Computed values

B_Si defect near the interface of a HfO2/SiO2 stack on Si-strained Si0.75Ge0.25(001), 0.0 Å into the Si0.75Ge0.25 from interface 1, the upper (001) face of Si0.75Ge0.25 against SiO2 / HSE06 (remark: one site in one model; this method missed its lab check) / trap energy E_T − E_V for the 0/-1 transition, with respect to the Si0.75Ge0.25 valence band 0.33 eV
dissociation of adsorbed CO into adsorbed C and O atoms on the Al/Ru-terminated RuAl(110) surface / harmonic transition-state theory on optB88-vdW//rev-vdW-DF2 (remark: the same calculation in rev-vdW-DF2 missed its lab check on barriers) / log10(k_f/s⁻¹) at 200 °C -6.1 / log10(k_f/s⁻¹) at 300 °C -3.0 / log10(k_f/s⁻¹) at 400 °C -0.8 / log10 of the site-normalized backward rate constant in s⁻¹ at unit coverages, 300 °C -2.3 / log10 of the reaction probability per gas-surface collision at 300 °C -0.2
otherwise H-passivated (110) surface of Si, band of the Si-H stretch of SiH bonded to three Si (one mode per cell) at the reacting site after the step Si2H6(g) → SiH3* + SiH3* (at two bonded surface atoms (bare Si and bare Ge)), 1.3 nm² cell / PBEsol (remark: not checked against measurements; the product may have lower forms) / I_IR per cell (E ⊥ surface) 5.4 km/mol
α-cristobalite SiO2(101) with 4.9 single silanols per nm², I atom (bonded to B; one of 3 alike) of intact adsorbed BI3, coverage 0.61 per nm² / r2SCAN on r2SCAN+rVV10 geometries / ground-state Bader charge of I -0.28 e / Bader atomic charge q(I) in the core-hole final state, hole charge counted 0.19 e / Bader electrons gained by the adsorbate upon core-hole creation (overestimates the charge transfer) 0.11 / range of initial-state I 3d5/2 core-level shifts among like atoms (max − min) 0.27 eV
bare Ru(0001), band of the up-and-down vibration of H bonded to three Ru (one mode per cell) at the reacting site after the step OMe* → H2C=O* + H* (earlier: OMe is adsorbed alone), 1.0 nm² cell / PBEsol (remark: not checked against measurements; the product may have lower forms) / I_IR per cell (E ⊥ surface) 0.0 km/mol
thermal ALD of CuAl2 on Al-terminated θ-CuAl2(001) from Cu(hfac)(cod), then Al(CH3CH(CH2)CH3)3, doses: 10 Pa for 2 s then 100 Pa for 10 s, with 5 s purges, cod: 1,5-cyclooctadiene, hfac: hexafluoroacetylacetonate / a mean-field microkinetic model on rev-vdW-DF2 (worse than guessing on published processes) (remark: this model missed its lab check; the precursor already loosens a ligand as it lands; the model has no sink for the precursor's carbon, so any that stays limits growth; saturation is unsure, as dense layers rebuild the surface; no growth of CuAl2, with solid C favoured; that may be false, as this functional puts deposition too far uphill; the co-reactant alone keeps depositing its own metal) / net growth per cycle (GPC) of Al at 100 °C 0.00 atoms/nm² / net growth per cycle (GPC) of Cu at 100 °C 0.00 atoms/nm² / net growth per cycle (GPC) of Al at 200 °C 0.00 atoms/nm² / net growth per cycle (GPC) of Cu at 200 °C 0.00 atoms/nm² / net growth per cycle (GPC) of Al at 300 °C 0.00 atoms/nm² / net growth per cycle (GPC) of Cu at 300 °C 0.00 atoms/nm²
clean monoclinic HfO2(-111), reaction Hf(NEtMe)4 → Hf(NEtMe)3* + NEtMe* (dissociative adsorption), 1.31 nm² cell / HSE06-D3(BJ)//r2SCAN+rVV10 (remark: r2SCAN+rVV10 missed its lab check on barriers; a higher saddle may lie on the way; a lower path may exist; crowded by its periodic images; the saddle covers only a later part of the step; the saddle covers only part of the step) / reverse barrier 0.61 eV
free-standing rutile (P42/mnm) SnO2(110) slab with 6 cation layers, 2×1 cell, bare, doped with 1 Zn for Sn and 1 O vacancy per 43 Å² cell, dopants in the second cation layer / one-shot HSE06 on r2SCAN+rVV10 orbitals and geometries (remark: not checked against measurements) / solution energy (taking up wurtzite ZnO and giving off rutile SnO2) 2.145 eV per Zn
amorphous oxide of In and Zn in the atomic ratio 1:2, Zn atom (bonded to 4 O; 3.78 Å from the defect) at an O vacancy (charge 0; the missing O was bonded to 3 In and 2 Zn; nearest metals Zn at 1.6 Å, In at 1.9 Å, In at 2.4 Å, Zn at 2.4 Å and In at 2.7 Å) / r2SCAN (remark: not checked against measurements; a learned potential made the glass; includes a lasting rearrangement of the glass; with the core hole its sign may differ) / initial-state Zn 1s core-level shift (CLS) from the mean Zn binding energy in the defect-free film 0.01 eV / initial-state Zn 1s core-level binding energy shift relative to the same atom in the defect-free structure -0.02 eV
exchange reaction InHCl2(g) + AlH3(g) → InH2Cl(g) + AlH2Cl(g) / ωB97X-D3(BJ) / length of the new indium–hydrogen bond in the first reaction product 1.70 Å / In-H Mayer BO (bond formed, product 1) 0.95 / Hirshfeld atomic charge of indium in product 1 0.55 e / d(Al–Cl) of the new bond in the second product 2.10 Å / Mayer bond order of the new Al-Cl bond in the second product 1.18 / q_Hirshfeld(Al) in product 2 0.52 e
the aqueous cleavage of the Si-O bond of Si(CH3)2(OH)-OSiH3 (a cluster model of a low-k organosilicate) by HF2⁻ with NH4⁺, 3 further explicit waters, etchant at 1 mol/L, its parts already together, associative path / LC-ωPBE-D3(BJ)/SMD//B3LYP-D4 (remark: this method missed its lab check) / largest free energy barrier at 25 °C measured from the reactants or any preceding minimum 75.4 kJ mol⁻¹ / base-10 logarithm of the per-bond Eyring rate in s⁻¹ at 25 °C and a pre-associated etchant concentration of 1 mol L⁻¹ -0.4
O vacancy near the interface of amorphous HfO2 on one-layer MoS2, 6.1 Å into the amorphous HfO2 from interface 1, total charge +2, reaction: H in the O vacancy + H on a nearby anion → the vacancy + H2 / r2SCAN+rVV10 (remark: one path at one site in one model; the products have a lower arrangement; not checked against measurements) / reverse barrier 0.08 eV